Simulation summary

According to PBEsol on r2SCAN+rVV10 geometries, a free-standing (011) film of 8 cation layers cut from polar orthorhombic (Pca21) Hf0.5Zr0.5O2 (polar axis c, Hf and Zr in alternate planes, with 1 × (Cl⁻ added on the positive face and H⁺ added on the negative face) per 37 Å² cell) (remark: not checked against measurements; the bare film is only metastable) has a ΔE_rxn per pair of charges added to the faces (clean-slab reference, HCl consumed, exothermic if negative) of -2.995 eV.
According to PBEsol on r2SCAN+rVV10 geometries, a slab model of the orthorhombic Pca21 ZrO2 (101) surface (free-standing, 6 cation layers) (polar axis c, with 3 H2O taken up on each face and 1 × (H⁺ taken off on the positive face and H⁺ added on the negative face) per 37 Å² cell) (remark: not checked against measurements; the bare film is only metastable) has a H2O uptake energy per cell with respect to the clean slab (negative values favor uptake) of -8.741 eV.
According to one-shot HSE06 on r2SCAN+rVV10 orbitals and geometries, a free-standing HfO2 slab (parent phase: tetragonal P42/nmc, orientation: (101), cation layers: 3) (indexed on a 3.6 × 3.6 × 5.2 Å cell, with 4 × (O replaced by 2 F) on each face per 45 Å² cell) (remark: not checked against measurements; the bare film is only metastable; it may have no barrier to the lower form; only metastable) has a surface reaction energy for HF on the bare film, per O swapped for 2 F with H2O eliminated (negative if downhill) of -1.217 eV and an IP − IP_bare (each from the bulk valence band edge and averaged over both faces) of 2.86 eV.